Simulation summary

BeZn3Se2S2 [Cmm2] | PET-MAD-S 1.6 (machine-learned potential) | bulk modulus K 71 GPa
Hf2Ti3N4 [P-3m1], substitutional P on the N site (site 2 of 2), substitution level 1/16 | HSE06 | substitutional energy 3.30 eV
Pd2AsTe, (11-20) film, about 8 Å thick, with Se for the outermost Te | HSE06 (remark: doubtful) | density of states within about 0.2 eV of the Fermi energy 0.312 states/eV per atom
A15 Mo3Sn [Pm-3n], Cu substituting for Mo, 1 in 24 | GGA-PBEsol | substitutional energy 1.29 eV
ZnCd3Se8 [R-3] | LDA | ΔHf -0.32 eV per atom
CoPt [P-3m1], (10-10) surface, 6.9 Å thick film | r²SCAN | computed energy gap 0.00 eV; vs expt.: bulk CoPt (P4/mmm): band gap 0 eV (metallic, no gap)
Hg4SSe2Te [P1] | r²SCAN | length of lattice vector a 4.400 Å | lattice parameter b 7.592 Å | c 7.623 Å
GeAsSe [C2/m], isolated sheet, 5-layer | LDA | conduction band minimum below the vacuum level 4.38 eV